Simulation summary

Calculations on Mg_Hf near the a-HfO2/a-SiO2 interface (0.2 Å from interface 2 in a-SiO2, coordinated by 7 O) with HSE06 (remark: one site in one model) yield a total spin magnetic moment (q = -1) of 1 μB, a shortest bond distance from the Mg atom, to a neighbouring O, charge state -1 of 1.958 Å, an atomic charge of Mg in the intrinsic atomic orbital basis, charge state -1 of 1.67 e and a Hirshfeld spin on the main spin-bearing atom, O, q = -1 of 0.66 μB.
Calculations on O_i near the Al2O3/Al0.25Ga0.75N(0001) interface (4.8 Å into the Al0.25Ga0.75N from interface 1, the Ga face, (0001), of Al0.25Ga0.75N against Al2O3, bonded to 2 Al + 2 Ga at charge +2, bonded to 3 Al at charge -2) with HSE06 (remark: one site in one model; the defect moves or rebonds away from this site) yield a total spin magnetic moment (q = +1) of 1 μB, a shortest bond distance from the O atom, to a neighbouring Al, charge state +1 of 1.835 Å, an atomic charge of O in the intrinsic atomic orbital basis, charge state +1 of -0.80 e and a Hirshfeld spin on the main spin-bearing atom, N, q = +1 of 0.52 μB.
With HSE06, we obtain for interstitial O near the interface of SiO2 on 4H-SiC(11-20) (0.0 Å into the amorphous SiO2 from interface 1, bonded to 3 Si at charge +2, bonded to 2 Si at charge -2) (remark: one site in one model; the defect moves or rebonds away from this site; its depth differs with its charge) a total spin magnetic moment (q = +1) of 1 μB, a shortest bond distance from the O atom, to a neighbouring Si, charge state +1 of 1.790 Å, an atomic charge of O in the intrinsic atomic orbital basis, charge state +1 of -0.80 e and a Hirshfeld spin on the main spin-bearing atom, C, q = +1 of 0.41 μB.
With HSE06, we obtain for an O vacancy with added S near the interface of amorphous HfO2 on amorphous InGaZnO4 (5.7 Å into the amorphous HfO2 from interface 1) (remark: one site in one model; the defect moves or rebonds away from this site) a total spin magnetic moment (q = +1) of 1 μB, a shortest bond distance from the S atom, to a neighbouring Hf, charge state +1 of 2.510 Å, an atomic charge of S in the intrinsic atomic orbital basis, charge state +1 of -0.30 e and a Hirshfeld spin on the main spin-bearing atom, S, q = +1 of 0.50 μB.
Calculations on Zn_Si near the a-SiO2/a-InGaZnO4 interface (1.0 Å from interface 1 in a-SiO2, coordinated by 4 O) with HSE06 (remark: one site in one model) yield a total spin magnetic moment (q = -2) of 0.00 μB, a shortest bond distance from the Zn atom, to a neighbouring O, charge state -2 of 1.847 Å and an atomic charge of Zn in the intrinsic atomic orbital basis, charge state -2 of 1.51 e.
Calculations on an O vacancy near the interface of amorphous La2O3 on amorphous SiO2 (3.1 Å into the amorphous La2O3 from interface 1, at a site bonded to 4 La) with HSE06 (remark: one site in one model) yield a total spin magnetic moment (q = -2) of 0.00 μB, a shortest distance between La atoms on opposite sides of the vacancy, charge state -2 of 3.79 Å and a Hirshfeld spin on the main spin-bearing atom, La, q = -2 of 0.06 μB.
Calculations on one N atom on free-standing graphene with a 21.8° tilt boundary of pentagons and heptagons (at the transition state for passing through) with rev-vdW-DF2 on r²SCAN+rVV10 geometries (remark: bonds of the sheet break open) yield a total magnetization of 0.66 μB.
Calculations on an In vacancy near the interface of pseudomorphic In0.5Ga0.5As on InP(001) (In0.5Ga0.5As side of interface 1, depth 2.2 Å, 4 As first neighbours) with HSE06 (remark: one site in one model) yield a total spin magnetic moment (q = -3) of 0.00 μB and a shortest distance between As atoms on opposite sides of the vacancy, charge state -3 of 3.53 Å.
Calculations on a regular Ge-Ge bond with 2 added H in the interfacial region of nitrided GeO2 on Ge(001) (at a depth of 1.1 Å in the Ge from interface 2) with HSE06 (remark: one site in one model) yield a total spin magnetic moment (q = 0) of 0.00 μB.
Calculations on a gallium vacancy near the interface of SiO2 with the two polar faces of GaN (GaN side of interface 2, the N-face (000-1) of GaN facing SiO2, 1.2 Å in, 4 N neighbours) with HSE06 (remark: one site in one model) yield a total spin magnetic moment (q = +2) of 1 μB, a shortest distance between N atoms on opposite sides of the vacancy, charge state +2 of 1.16 Å and a Hirshfeld spin on the main spin-bearing atom, N, q = +2 of 0.55 μB.
With HSE06, we obtain for H interstitial in the interfacial region of HfO2 on In-terminated (001) InP (4.3 Å into the amorphous HfO2 from interface 1, the upper cation-terminated (001) face of InP against HfO2, bonded to 1 O at charge +1, bonded to 3 Hf at charge -1) (remark: one site in one model) a total spin magnetic moment (q = +1) of 0.00 μB, a shortest bond distance from the H atom, to a neighbouring O, charge state +1 of 0.964 Å and an atomic charge of H in the intrinsic atomic orbital basis, charge state +1 of 0.38 e.
With HSE06, we obtain for Ga_Hf near the a-HfO2/a-In3GaZn2O8 interface (1.9 Å from interface 1 in a-HfO2, coordinated by 8 O) (remark: one site in one model) a total spin magnetic moment (q = -1) of 0.00 μB, a shortest bond distance from the Ga atom, to a neighbouring O, charge state -1 of 1.857 Å and an atomic charge of Ga in the intrinsic atomic orbital basis, charge state -1 of 1.00 e.